First-principles data

[rev-vdW-DF2] the reaction HCHO* → HCO* + H* on Al-terminated NiAl(100) (remark: this method missed its lab check): transition-state energy relative to the adsorbed reactant = 0.78 eV, Ea,app (from the gas-phase reactant) = -1.94 eV
[rev-vdW-DF2] cyclo[CH2CH2CH2CHCH]* → cyclo[CH2CH2CHCHCH]* + H* on the Si/Ti-terminated C54-TiSi2(131) surface (axes a < b < c) (remark: this method missed its lab check): transition-state energy relative to the adsorbed reactant = 0.56 eV, Ea,app (from the gas-phase reactant) = -0.71 eV
[r2SCAN+rVV10//rev-vdW-DF2] the reaction cyclo[CCHCHCHCHCH]* → cyclo[CCCHCHCHCH]* + H* on Ru/Si-terminated CsCl-type RuSi(110) precovered with 12.3 Si per nm², 0.97 nm² cell (remark: the same calculation in rev-vdW-DF2 missed its lab check on clean surfaces' barriers; the surface itself rearranges; the barrier may be too high, as the path starts above the reactants' lowest state): transition-state energy relative to the adsorbed reactant = 0.99 eV
[r2SCAN+rVV10//rev-vdW-DF2] the reaction N2O* → NO* + N* on Rh(111) precovered with 2.5 Me-amd per nm², 1.57 nm² cell, Me-amd: N,N'-dimethylacetamidinate (remark: the same calculation in rev-vdW-DF2 missed its lab check on clean surfaces' barriers; the slab's lower magnetic state isn't used): transition-state energy relative to the adsorbed reactant = 0.21 eV, Ea,rev (from separately adsorbed products) = 2.21 eV, Ea,app (from the gas-phase reactant) = -0.88 eV
[rev-vdW-DF2] loss of one H atom from adsorbed CH3CH(CH3)OH to the Mo(110) surface, leaving CH3CH(CH3)O* and H*, at a chlorine precoverage of 8.0 atoms per nm², 1.12 nm² cell (remark: this method missed its lab check on clean surfaces' barriers; the layer rearranges into a higher form than its reference, and a lower one may exist): transition-state energy relative to the adsorbed reactant = 0.68 eV
[rev-vdW-DF2] reaction H2* → 2 H* on Si-terminated tetragonal WSi2(112) precovered with 12.1 Si per nm², 1.24 nm² cell (remark: this method missed its lab check on clean surfaces' barriers; the surface itself rearranges): transition-state energy relative to the adsorbed reactant = 0.95 eV, Ea,rev (from separately adsorbed products) = 1.40 eV, Ea,app (from the gas-phase reactant) = 0.88 eV, ΔΔE_TS (covered − clean, each vs. gas phase) = 0.30 eV
[optB88-vdW//rev-vdW-DF2] reaction N2H4* → 2 NH2* on Ru(10-15) precovered with 0.6 cymene per nm², 1.69 nm² cell, cymene: p-cymene (remark: the same calculation in rev-vdW-DF2 missed its lab check on clean surfaces' barriers; the search may have missed a lower arrangement of the layer): transition-state energy relative to the adsorbed reactant = 0.41 eV, Ea,rev (from separately adsorbed products) = 2.91 eV
[r2SCAN+rVV10//rev-vdW-DF2] reaction Al(CH3CH(CH2)CH3)* → Al* + CH3CH(CH2)CH3* on Al/Cu-terminated η2-CuAl(001) (axes b < c < a) (remark: the same calculation in rev-vdW-DF2 missed its lab check; the barrier may be too low, as DFT didn't follow the whole path): transition-state energy relative to the adsorbed reactant = 0.40 eV
[r2SCAN+rVV10//rev-vdW-DF2] reaction Al(CH3)2(Cp)* → Al(CH3)2* + (Cp)* on Al-terminated D023-ZrAl3(110) (remark: the same calculation in rev-vdW-DF2 missed its lab check; the barrier may be far too high, as the path may not begin at the reactant's lowest pose): transition-state energy relative to the adsorbed reactant = 0.48 eV, Ea,app (from the gas-phase reactant) = -1.11 eV
[RPBE//rev-vdW-DF2] TaI2(a) → TaI(a) + I(a) on Al-terminated Al3Ta(110) predosed to a coverage of 9.3 C atoms/nm², 1.4 nm² cell (remark: the surface itself rearranges; the layer rearranges into a lower form than its reference; a pose with a barely broken bond is lower; an adsorbed state may be short-lived; the layer has a lower arrangement that the search missed; counts from the reactant's rearranged layer; the top may be too high, as its layer is in a higher form than the reactant's; the search may have missed a lower arrangement of the layer; may include a further rebuilding of the surface): transition-state energy relative to the adsorbed reactant = 0.29 eV
[RPBE//rev-vdW-DF2] dissociation of adsorbed SiF4 into adsorbed SiF3 and F on Pt(111) (remark: the reactant is unbound in this method, so this means little): transition-state energy relative to the adsorbed reactant = 1.54 eV
[RPBE//rev-vdW-DF2] surface reaction SiI2N(CH3)2(ads) → SiIN(CH3)2(ads) + I(ads) on ScSi(010) with mixed Sc/Si termination (c < a < b) (remark: the saddle is mainly another motion than the bond's breaking; a reactant or product has no intact minimum): transition-state energy relative to the adsorbed reactant = 0.07 eV